Within transition-state theory on rev-vdW-DF2//r²SCAN+rVV10, the reaction PH3(g) → PH2* + H* (dissociative adsorption) at neighbouring atoms of two dimers in one row (bare Ge and bare Ge) on unpassivated, adsorbate-free Si(001) surface, 2×1 (surface supercell of 2.36 nm²) (remark: r2SCAN+rVV10 missed its lab check on barriers; a higher saddle may lie on the way; the path was followed in a higher electronic state) is found to have a base-10 logarithm of the per-site rate (s⁻¹, per free site) of barrier crossing from the gas at 1 Torr and 400 °C of 2.5, a base-10 logarithm of the per-site rate (s⁻¹, per free site) of barrier crossing from the gas at 1 Torr and 600 °C of 2.5, a base-10 logarithm of the per-site rate (s⁻¹, per free site) of barrier crossing from the gas at 1 Torr and 800 °C of 2.6 and a base-10 logarithm of the per-site rate (s⁻¹, per free site) of barrier crossing from the gas at 1 Torr and 1000 °C of 2.6. Within ωB97M-V//ωB97X-D3(BJ), gaseous ZnFCl (name: chlorofluorozinc) is found to have an ionisation energy (vertical) of 12.16 eV. The vacancy–H complex (Vac_In–Hᵢ) in InP (charge -2, C3v symmetry, local vibrational mode: the 2nd highest of 3, a bend or wag of H across its bond to P, 2-fold degenerate) was studied in r²SCAN, where its change in harmonic wavenumber upon deuteration at the defect's H site equals -154.9 1/cm and its ratio of harmonic wavenumbers before and after replacing the H atom in the defect with deuterium equals 1.354. Sc/Nb-codoped ZrO₂ in the antipolar Pbca phase, 3.12 cation% Sc and 3.12 cation% Nb (zero pressure, one Zr₃₀ScNbO₆₄ SQS) was studied in HSE06 on r²SCAN+rVV10 geometries (remark: not checked against measurements), where its offset of the highest occupied level from that of the polar Pca2_1 phase, aligned at the anions equals -0.12 eV and its CBM position referenced to the CBM of the polar Pca21 phase, using anion alignment equals -0.06 eV. Within r²SCAN, nitrogen at the (101̄2)[12̄10] symmetric tilt grain boundary in hcp ruthenium (Γ = 1/0.69 atoms/nm²) (remark: this method missed its lab check) is found to have an energy change on moving the solute from an interstitial site in bulk Ru to the most stable segregation site of -1.08 eV. Within rev-vdW-DF2, the reaction Ti(N(CH3)2)Cl2* → Ti(N(CH3)2)Cl* + Cl* on Si-terminated C54-TiSi2(111) (remark: this method puts whole depositions too far uphill) is found to have a Δ_rE for separately adsorbed species of 0.28 eV. Within r²SCAN+rVV10, a KNbO₃(001) thin-film capacitor (polar tetragonal P4mm phase) with TiC(001) electrodes at zero bias (short circuit) (16 cation planes thick, ending in NbO2 below and KO above, rock-salt TiC strained to fit the film, abrupt single-domain model, polarized toward the top interface, planes counted from the interface that the polarization points away from) (remark: not checked against measurements; the electrode is strained by up to 8.1%) is found to have a polar cation–anion offset (out of plane, cation plane no. 7) of 0.11 Å, a polar cation–anion offset (out of plane, cation plane no. 8) of 0.07 Å, a polar cation–anion offset (out of plane, cation plane no. 9) of 0.11 Å, a polar cation–anion offset (out of plane, cation plane no. 10) of 0.07 Å, a polar cation–anion offset (out of plane, cation plane no. 11) of 0.10 Å and a polar cation–anion offset (out of plane, cation plane no. 12) of 0.05 Å. A Si atom (bonded to 3 H and N) of intact adsorbed SiH3(NiPr2) on bare RuAl(110) (coverage 1.00 per nm²) was studied in r²SCAN ΔSCF on r²SCAN+rVV10 geometries (remark: its lab check passed, but had no case like this; at best metastable, as a reacted form is lower; the hole is probably overscreened in this small cell; a charge-transfer final state, so the main line may lie higher), where its Fermi-referenced Si 2p3/2 XPS binding energy calibrated to a single measured peak equals 101.14 eV. Within a mean-field microkinetic model on RPBE//rev-vdW-DF2 (worse than guessing on published processes), thermal ALD of Al3Ti on Al-terminated Al3Ti(110) from Ti(CH3)2Cp2, then Al(N(CH3)2)3, then H2 (doses: 10 Pa for 2 s then 100 Pa for 10 s then 100 Pa for 10 s, with 5 s purges) (remark: this model missed its lab check; the model has no sink for the precursor's carbon, so any that stays limits growth; saturation is unsure, as dense layers rebuild the surface; no growth of Al3Ti, with solid TiC favoured; that may be false, as this functional puts deposition too far uphill; not yet steady) is found to have a net growth per cycle (GPC) of Al at 100 °C of -0.024 atoms/nm² and a net growth per cycle (GPC) of Ti at 100 °C of 0.00 atoms/nm². YHg₃ in P6₃/mmc (r2SCAN-relaxed structure) was studied in HSE06 + Boltzmann transport with a constant relaxation time (remark: the same calculation in r2SCAN missed its lab check on Hall coefficients for a constant mean free path; the mean Hall coefficient's sign depends on the scattering that is assumed), where its normal Hall coefficient at 295 K (low field along a, negative for n-type conduction) equals -1.42 ×10⁻¹⁰ m³/C, its 295 K low-field ordinary Hall coefficient (B along c, electrons negative, holes positive) equals -0.135 ×10⁻¹⁰ m³/C and its ordinary Hall effect (OHE) coefficient averaged over orientations at 295 K (weak field, negative for electrons) equals -0.989 ×10⁻¹⁰ m³/C. A C atom (in C2H5S, which has no bond to the surface; bonded to 3 H and C) of the adsorbed product of the step OH* + EtSH → SEt* + H2O on hydroxylated (111)-oriented MgO slab with 13.1 bridged OH groups per nm² (1.09 nm⁻² coverage) was studied in HSE06 ΔSCF on r²SCAN+rVV10 geometries (remark: its lab check passed, but had no case like this; the product may have lower forms), where its C 1s binding energy (referenced to the vacuum level of the adsorbate-free surface, calibrated to one measured line) equals 288.21 eV. Within HSE06 ΔSCF on r²SCAN+rVV10 geometries, a C atom (bonded to 2 F and 2 C; one of 4 alike) of intact adsorbed octafluorocyclobutane on bare monoclinic HfO2(-111) (coverage 0.76 per nm²) (remark: not checked against measurements) is found to have a core-level C 1s binding-energy shift (relative to C bonded to 2 F and 2 C in gaseous C4F8) of -0.31 eV. Within HSE, the Fe–vacancy complex (Fe_Ga–Vac_N) in GaN (charge 0, spin 2, about Cs symmetry, nucleus: Ga with 4 N at 1.92 to 1.96 Å, 3.16 Å from the atom with the most spin, mean of 4 alike) (remark: the isotropic part lacks core polarization) is found to have a gallium-69 hyperfine parameter along the principal axis of weakest coupling of 8.03 MHz, a ⁶⁹Ga principal hyperfine coupling constant (second largest in magnitude) of 8.91 MHz and a ⁶⁹Ga principal hyperfine coupling constant (largest in magnitude) of 11.0 MHz. An In atom (neighbours O at 2.15, 2.15, 2.17, 2.20, 2.20 and 2.31 Å; nearest metal In at 3.13 Å; 5.35 Å from the defect) at an O vacancy (charge +1; the missing O was bonded to 1 In and 2 Zn; nearest metals Zn at 1.9 Å, Zn at 1.9 Å, In at 2.3 Å, Zn at 2.8 Å and Zn at 3.1 Å) in amorphous In-Ga-Zn-O (In:Ga:Zn = 5:1:6) was studied in r²SCAN (remark: a learned potential made the glass; it may ionize in a larger cell; this form is never the stable one in HSE06), where its site-projected s spin magnetisation (PAW sphere) equals 0.004 electrons, its n_p↑ − n_p↓ within the atomic PAW sphere equals 0.002 electrons and its on-site d spin population (PAW sphere) equals 0.001 electrons. the electron-impact fragmentation of WH₂Cl₄ gas into the cation WH₂Cl₃⁺ and the atomic anion Cl⁻ was studied in B2GP-PLYP-D3(BJ)//ωB97X-D3(BJ) (remark: not checked against measurements), where its thermochemical threshold at 0 K equals 7.40 eV. Within ωB97M-V/SMD//B3LYP-D4, the aqueous cleavage of the Hf-O bond of Hf(OH)3-OY(OH)2(H2O) (a cluster model of doped or mixed HfO2) by HF (3 additional explicit water molecules, 1 M etchant, pathway in which the metal first binds the incoming group) (remark: this method missed its lab check; the change with temperature is unreliable; the metal has fewer neighbors than in many solids, so may react far more easily than its film; the metal may hold too few waters; ωB97M-V's barriers on metals are below measured ones; forms with a further bridge, which can be much lower, were left out) is found to have a Gibbs free energy barrier at 80 °C (largest rise from the reactants or any preceding minimum) of 63.1 kJ/mol and a log10 k (Eyring, per bond, k in s⁻¹, 80 °C, 1 M etchant) of 3.5. Within PBEsol ΔSCF on r²SCAN+rVV10 geometries, a C atom (bonded to 3 H and C) of intact adsorbed Pt(MeCp)Me3 on clean (100)-oriented TiN surface (0.86 nm⁻² coverage) (remark: not checked against measurements; partly dissociated, with a bond stretched by over 18%) is found to have a core-level C 1s binding-energy shift (relative to C bonded to 3 H and C in gaseous Pt(MeCp)Me3, after adding the adsorbate-free surface's work function) of -2.28 eV. Within HSE06 on r²SCAN+rVV10 geometries, polar orthorhombic (Pca2_1) ZrO₂, Al on 6.25% of cation sites, Ce on 3.12% of cation sites, compensating O vacancies on 1.56% of O sites (0 GPa, one Zr₂₉Al₂CeO₆₃ quasirandom supercell, spatially uniform +P to −P switching, tetragonal pathway) (remark: not checked against measurements) is found to have a ferroelectric switching energy barrier of 16.6 meV per formula unit. The reaction H(g) → H(surface) on amorphous InGaZnO₄ slab with 3.4 H adatoms per nm² on its originally bare surface (cell area 1.16 nm²) was studied in RPBE//r²SCAN+rVV10 (remark: not checked against measurements; a rebuilt layer, which a real surface needn't reach; one patch of a glass that a learned potential made), where its integral reaction energy at this coverage, averaged from zero coverage equals -2.99 eV. Interstitial C (Cᵢ) diffusion in V in Im3̄m was studied in r²SCAN+rVV10 + harmonic transition-state theory on rescaled r²SCAN geometries and vibrations (remark: the same calculation in r2SCAN missed its lab check on diffusivities; run without spin, though r2SCAN would give the crystal moments), where its log₁₀[D(100 °C)/(m² s⁻¹)] equals -21.8, its log₁₀[D(400 °C)/(m² s⁻¹)] equals -15.0, its log₁₀[D(800 °C)/(m² s⁻¹)] equals -11.9, its Arrhenius activation energy E_a of diffusion at 400 °C equals 1.12 eV and its log₁₀[D₀/(m² s⁻¹)] at 400 °C equals -6.6. Within r²SCAN, an O vacancy filled by one H in amorphous In-Ga-Zn oxide, In:Ga:Zn atomic ratio 2:1:2 (remark: a learned potential made the glass; not checked against measurements; in r2SCAN it would probably ionise first at some sites) is found to have a standard deviation over sites of the lowest single-hop barrier, charge +1, from H on metal to a hydroxyl of 0.26 eV. Within HSE06 on r²SCAN geometries, Sc on Al's site at the I2 stacking fault on (0001) in AlN in P63mc (charge 0) (remark: not checked against measurements) is found to have a segregation energy at the site closest to the fault plane (negative = bound) of 0.068 eV and a ΔE_seg (most favorable site near the fault, negative = segregation favored) of -0.021 eV. the gas-phase reaction Zr(SiMe3)4 → Zr(SiMe3)3 + SiMe3 was studied in r²SCAN-D4//PBE0-D3(BJ) (remark: not checked against measurements), where its bond dissociation enthalpy (BDE) at 298 K equals 219.7 kJ/mol. Within optB88-vdW//rev-vdW-DF2, the breakup of adsorbed SiHN(C(CH₃)(NCH(CH₃)₂))(CH(CH₃)₂) into surface-bound iPr-amd and SiH fragments on the Ni-terminated δ-Ni₂Si(100) slab (bulk axes b < a < c) (iPr-amd: N,N'-diisopropylacetamidinate) (remark: the same calculation in rev-vdW-DF2 missed its lab check) is found to have a forward activation barrier from the adsorbed reactant of 0.77 eV.